{"compound": "Ge(111), with one H on each top Ge atom, after replacing 2.4 H per nm² by F", "system": "1.25 nm² cell", "method": "HSE06//r2SCAN+rVV10", "remark": "r2SCAN+rVV10 missed its lab check on level shifts", "VBM of the upper half of the slab vs. vacuum [eV]": -5.63, "LUMO level of the upper half of the slab relative to vacuum [eV]": -4.49}
{"compound": "GaN(10-10), with one OH on each top Ga and one H on each top N, after adsorbing 4.1 HCl per nm²", "system": "0.99 nm² cell", "method": "HSE06//r2SCAN+rVV10", "remark": "a rebuilt layer, which a real surface needn't reach", "VBM of the upper half of the slab vs. vacuum [eV]": -8.47, "LUMO level of the upper half of the slab relative to vacuum [eV]": -4.58}